Computed values

## BaGe$_7$N$_{10}$ (Pc)
PBEsol results
ΔE$_f$: -0.3 eV atom⁻¹